DFT results

According to DFT (r2SCAN), GaAuZr$_{4}$N$_{2}$ (P$\bar{6}$m2) has an interband part of Im ε(ω) at a photon energy of 0.5 eV of 36, an interband part of Im ε(ω) at a photon energy of 0.75 eV of 36, an interband part of Im ε(ω) at a photon energy of 1 eV of 41, an interband part of Im ε(ω) at a photon energy of 1.25 eV of 38, an interband part of Im ε(ω) at a photon energy of 1.5 eV of 27 and an interband part of Im ε(ω) at a photon energy of 2 eV of 19. At the DFT (r2SCAN) level, InRh$_{6}$Zr$_{5}$ (Immm) shows an interband part of Im ε(ω) at a photon energy of 0.5 eV of 95, an interband part of Im ε(ω) at a photon energy of 0.75 eV of 45, an interband part of Im ε(ω) at a photon energy of 1 eV of 30, an interband part of Im ε(ω) at a photon energy of 1.25 eV of 25, an interband part of Im ε(ω) at a photon energy of 1.5 eV of 19 and an interband part of Im ε(ω) at a photon energy of 2 eV of 14. At the DFT (r2SCAN) level, MnCr$_{4}$Nb$_{5}$ (P4/mmm) shows an interband part of Im ε(ω) at a photon energy of 3 eV of 28 and an interband part of Im ε(ω) at a photon energy of 5 eV of 17. At the DFT (r2SCAN) level, Ni$_{12}$TaGe$_{3}$ (P4/mmm) shows an interband part of Im ε(ω) at a photon energy of 0.5 eV of 27, an interband part of Im ε(ω) at a photon energy of 0.75 eV of 49, an interband part of Im ε(ω) at a photon energy of 1 eV of 59, an interband part of Im ε(ω) at a photon energy of 1.25 eV of 63, an interband part of Im ε(ω) at a photon energy of 1.5 eV of 53 and an interband part of Im ε(ω) at a photon energy of 2 eV of 26. According to DFT (r2SCAN), Zn$_{3}$Pt$_{2}$IrY$_{3}$ (P$\bar{6}$2m) has an interband part of Im ε(ω) at a photon energy of 0.5 eV of 100, an interband part of Im ε(ω) at a photon energy of 0.75 eV of 57, an interband part of Im ε(ω) at a photon energy of 1 eV of 35, an interband part of Im ε(ω) at a photon energy of 1.25 eV of 31, an interband part of Im ε(ω) at a photon energy of 1.5 eV of 26 and an interband part of Im ε(ω) at a photon energy of 2 eV of 13. According to DFT (r2SCAN), SnGaLa$_{2}$ (Amm2) has an interband part of Im ε(ω) at a photon energy of 3 eV of 13 and an interband part of Im ε(ω) at a photon energy of 5 eV of 8.5. At the DFT (r2SCAN) level, Fe$_{6}$LuGe$_{6}$ (P6/mmm) shows an interband part of Im ε(ω) at a photon energy of 3 eV of 16 and an interband part of Im ε(ω) at a photon energy of 5 eV of 13. At the DFT (r2SCAN) level, Ir$_{3}$Ge$_{2}$P$_{2}$ (P2$_{1}$/c) shows an interband part of Im ε(ω) at a photon energy of 3 eV of 15 and an interband part of Im ε(ω) at a photon energy of 5 eV of 12. At the DFT (r2SCAN) level, Zr2Ir4GaSi3 (P-4m2) shows an interband part of Im ε(ω) at a photon energy of 3 eV of 21 and an interband part of Im ε(ω) at a photon energy of 5 eV of 10. According to DFT (r2SCAN), InMg$_{2}$La$_{8}$ (C2/m) has an interband part of Im ε(ω) at a photon energy of 3 eV of 8.6 and an interband part of Im ε(ω) at a photon energy of 5 eV of 3.5. At the DFT (r2SCAN) level, ZnCuPdRh (F$\bar{4}$3m) shows an interband part of Im ε(ω) at a photon energy of 3 eV of 11 and an interband part of Im ε(ω) at a photon energy of 5 eV of 5.3. At the DFT (r2SCAN) level, Ni$_{5}$SiBi (P4/mmm) shows an interband part of Im ε(ω) at a photon energy of 3 eV of 9.1 and an interband part of Im ε(ω) at a photon energy of 5 eV of 8.2. At the DFT (r2SCAN) level, CoFeMg$_{2}$La$_{6}$ (R3m) shows an interband part of Im ε(ω) at a photon energy of 3 eV of 13 and an interband part of Im ε(ω) at a photon energy of 5 eV of 4.5. At the DFT (r2SCAN) level, AgNiMg$_{4}$La$_{2}$ (Amm2) shows an interband part of Im ε(ω) at a photon energy of 0.5 eV of 65, an interband part of Im ε(ω) at a photon energy of 0.75 eV of 47, an interband part of Im ε(ω) at a photon energy of 1 eV of 30, an interband part of Im ε(ω) at a photon energy of 1.25 eV of 25, an interband part of Im ε(ω) at a photon energy of 1.5 eV of 31 and an interband part of Im ε(ω) at a photon energy of 2 eV of 22. According to DFT (r2SCAN), SnPt$_{4}$Sc$_{5}$ (P4/mmm) has an interband part of Im ε(ω) at a photon energy of 3 eV of 6.4 and an interband part of Im ε(ω) at a photon energy of 5 eV of 16. At the DFT (r2SCAN) level, InRh$_{4}$Sb$_{3}$ (Pm) shows an interband part of Im ε(ω) at a photon energy of 3 eV of 14 and an interband part of Im ε(ω) at a photon energy of 5 eV of 12. At the DFT (r2SCAN) level, InAuPtBa (R3m) shows an interband part of Im ε(ω) at a photon energy of 0.5 eV of 67, an interband part of Im ε(ω) at a photon energy of 0.75 eV of 37, an interband part of Im ε(ω) at a photon energy of 1 eV of 16, an interband part of Im ε(ω) at a photon energy of 1.25 eV of 16, an interband part of Im ε(ω) at a photon energy of 1.5 eV of 14 and an interband part of Im ε(ω) at a photon energy of 2 eV of 7.7. At the DFT (r2SCAN) level, IrMo$_{5}$Ta$_{6}$ (Immm) shows an interband part of Im ε(ω) at a photon energy of 0.5 eV of 91, an interband part of Im ε(ω) at a photon energy of 0.75 eV of 47, an interband part of Im ε(ω) at a photon energy of 1 eV of 31, an interband part of Im ε(ω) at a photon energy of 1.25 eV of 32, an interband part of Im ε(ω) at a photon energy of 1.5 eV of 28 and an interband part of Im ε(ω) at a photon energy of 2 eV of 27. At the DFT (r2SCAN) level, RuCoCaP$_{2}$ (I$\bar{4}$m2) shows an interband part of Im ε(ω) at a photon energy of 0.5 eV of 14, an interband part of Im ε(ω) at a photon energy of 0.75 eV of 21, an interband part of Im ε(ω) at a photon energy of 1 eV of 23, an interband part of Im ε(ω) at a photon energy of 1.25 eV of 21, an interband part of Im ε(ω) at a photon energy of 1.5 eV of 18 and an interband part of Im ε(ω) at a photon energy of 2 eV of 14. At the r2SCAN+U level, V$_{4}$Cu$_{3}$O$_{12}$ (Im$\bar{3}$) shows an interband part of Im ε(ω) at a photon energy of 0.5 eV of 30, an interband part of Im ε(ω) at a photon energy of 0.75 eV of 11, an interband part of Im ε(ω) at a photon energy of 1 eV of 3.9, an interband part of Im ε(ω) at a photon energy of 1.25 eV of 2.2, an interband part of Im ε(ω) at a photon energy of 1.5 eV of 2.9 and an interband part of Im ε(ω) at a photon energy of 2 eV of 8.1. According to DFT (r2SCAN), Th3P4-type La$_{3}$S$_{4}$ has an interband part of Im ε(ω) at a photon energy of 0.5 eV of 6.1, an interband part of Im ε(ω) at a photon energy of 0.75 eV of 5.3, an interband part of Im ε(ω) at a photon energy of 1 eV of 7.8, an interband part of Im ε(ω) at a photon energy of 1.25 eV of 3.0, an interband part of Im ε(ω) at a photon energy of 1.5 eV of 2.2 and an interband part of Im ε(ω) at a photon energy of 2 eV of 2.2. According to r2SCAN+rVV10, Bi$_{2}$Y$_{6}$SbSe$_{3}$ (C2/m) has an interband part of Im ε(ω) at a photon energy of 0.5 eV of 20, an interband part of Im ε(ω) at a photon energy of 0.75 eV of 11, an interband part of Im ε(ω) at a photon energy of 1 eV of 5.5, an interband part of Im ε(ω) at a photon energy of 1.25 eV of 5.7, an interband part of Im ε(ω) at a photon energy of 1.5 eV of 5.4 and an interband part of Im ε(ω) at a photon energy of 2 eV of 6.4. At the DFT (r2SCAN) level, ZnAu$_{5}$ (Cmmm) shows an interband part of Im ε(ω) at a photon energy of 3 eV of 8.2 and an interband part of Im ε(ω) at a photon energy of 5 eV of 4.6. According to DFT (r2SCAN), SnRuY$_{2}$Si (C2/m) has an interband part of Im ε(ω) at a photon energy of 3 eV of 13 and an interband part of Im ε(ω) at a photon energy of 5 eV of 9.7.